Computed values

formula, symmetry, theory, result
orthorhombic Au₆YZr, Pmm2, DFT (r2SCAN), per-atom electron population of the occupied Y(4d) states 2.3; Y 4d-band center vs. E_F (occupied states) -3.28 eV; per-atom electron population of the occupied Zr(4d) states 3.1; Zr 4d-band center vs. E_F (occupied states) -2.87 eV; per-atom electron population of the occupied Au(5d) states 9.6; Au 5d-band center vs. E_F (occupied states) -4.82 eV
rhombohedral PbSnTe₂, R3m, r2SCAN+rVV10, per-atom electron population of the occupied Te(5s) states 1.8; centre of gravity of the occupied Te 5s states with respect to the top of the valence band -11.35 eV; per-atom electron population of the occupied Te(5p) states 4.3; centre of gravity of the occupied Te 5p states with respect to the top of the valence band -2.76 eV
C9H14N2O6, P21, r2SCAN+rVV10, per-atom electron population of the occupied C(2p) states 2.5; centre of gravity of the occupied C 2p states with respect to the top of the valence band -5.39 eV; per-atom electron population of the occupied H(1s) states 0.6; centre of gravity of the occupied H 1s states with respect to the top of the valence band -5.89 eV; per-atom electron population of the occupied O(2p) states 4.7; centre of gravity of the occupied O 2p states with respect to the top of the valence band -3.53 eV
orthorhombic GaGd₂O₇Sb, Imma, DFT (r2SCAN), per-atom electron population of the occupied O(2p) states 4.9; centre of gravity of the occupied O 2p states with respect to the top of the valence band -2.58 eV
monoclinic Mn₂V₉, C2/m, DFT (r2SCAN), per-atom electron population of the occupied V(3d) states 4.0; V 3d-band center vs. E_F (occupied states) -1.53 eV; per-atom electron population of the occupied Mn(3d) states 6.0; Mn 3d-band center vs. E_F (occupied states) -1.77 eV
monoclinic Au₇Ge₄La₃, C2/m, DFT (r2SCAN), per-atom electron population of the occupied Ge(4s) states 1.5; Ge 4s-band center vs. E_F (occupied states) -8.64 eV; per-atom electron population of the occupied Ge(4p) states 3.0; Ge 4p-band center vs. E_F (occupied states) -3.09 eV
orthorhombic CuMg₁₄Ni, Amm2, DFT (r2SCAN), per-atom electron population of the occupied Ni(3d) states 9.1; Ni 3d-band center vs. E_F (occupied states) -1.36 eV; per-atom electron population of the occupied Cu(3d) states 9.9; Cu 3d-band center vs. E_F (occupied states) -3.07 eV
tetragonal FeRuSc₄, P4/mmm, DFT (r2SCAN), per-atom electron population of the occupied Sc(3d) states 1.8; Sc 3d-band center vs. E_F (occupied states) -1.60 eV; per-atom electron population of the occupied Fe(3d) states 6.9; Fe 3d-band center vs. E_F (occupied states) -1.65 eV; per-atom electron population of the occupied Ru(4d) states 7.5; Ru 4d-band center vs. E_F (occupied states) -2.37 eV
monoclinic As₄S₇Sn, P2₁/m, r2SCAN+rVV10, per-atom electron population of the occupied Sn(5s) states 1.8; centre of gravity of the occupied Sn 5s states with respect to the top of the valence band -5.78 eV; per-atom electron population of the occupied Sn(5p) states 1.7; per-atom electron population of the occupied As(4s) states 1.9; centre of gravity of the occupied As 4s states with respect to the top of the valence band -10.99 eV; per-atom electron population of the occupied As(4p) states 2.7
cubic Ag₃Sn, Pm3̄m, DFT (r2SCAN), per-atom electron population of the occupied Ag(4d) states 9.8; Ag 4d-band center vs. E_F (occupied states) -5.01 eV; per-atom electron population of the occupied Sn(5s) states 1.7; Sn 5s-band center vs. E_F (occupied states) -7.41 eV; per-atom electron population of the occupied Sn(5p) states 3.1; Sn 5p-band center vs. E_F (occupied states) -3.31 eV
monoclinic C₆Cl₁₀, P2₁/c, r2SCAN+rVV10, per-atom electron population of the occupied C(2p) states 2.7; per-atom electron population of the occupied Cl(3p) states 5.0; centre of gravity of the occupied Cl 3p states with respect to the top of the valence band -3.21 eV
trigonal As₂Pb₂S₆Sn, P3̄, r2SCAN+rVV10, per-atom electron population of the occupied As(4s) states 1.7; centre of gravity of the occupied As 4s states with respect to the top of the valence band -11.90 eV; per-atom electron population of the occupied As(4p) states 2.8; per-atom electron population of the occupied S(3p) states 4.5; centre of gravity of the occupied S 3p states with respect to the top of the valence band -3.54 eV
monoclinic C₁₀H₁₅Br₂Cl₃O, P2₁, r2SCAN+rVV10, per-atom electron population of the occupied Br(4p) states 5.1; centre of gravity of the occupied Br 4p states with respect to the top of the valence band -1.61 eV; per-atom electron population of the occupied Cl(3p) states 5.1; centre of gravity of the occupied Cl 3p states with respect to the top of the valence band -2.40 eV
triclinic CuMn₂O₁₂P₃, P1̄, r2SCAN+U, per-atom electron population of the occupied O(2p) states 5.0; centre of gravity of the occupied O 2p states with respect to the top of the valence band -3.49 eV
trigonal HfPbS₆U, P3̄1c, r2SCAN+rVV10, per-atom electron population of the occupied Pb(6s) states 1.9; centre of gravity of the occupied Pb 6s states with respect to the top of the valence band -7.20 eV; per-atom electron population of the occupied Pb(6p) states 1.4; per-atom electron population of the occupied U(6d) states 2.9; per-atom electron population of the occupied U(5f) states 2.7; centre of gravity of the occupied U 5f states with respect to the top of the valence band -1.79 eV
triclinic C₁₅H₁₄N₄O₄, P1̄, r2SCAN+rVV10, per-atom electron population of the occupied C(2p) states 2.8; centre of gravity of the occupied C 2p states with respect to the top of the valence band -4.78 eV; per-atom electron population of the occupied H(1s) states 0.7; centre of gravity of the occupied H 1s states with respect to the top of the valence band -5.62 eV; per-atom electron population of the occupied O(2p) states 4.4; centre of gravity of the occupied O 2p states with respect to the top of the valence band -3.88 eV